DFT results

| Compound | Space group | Method | Average bond length from Se to its 4 closest atoms [Å] |
|---|---|---|---|
| Zn4Mg4Se3S5 | P1 | r²SCAN | 2.514 |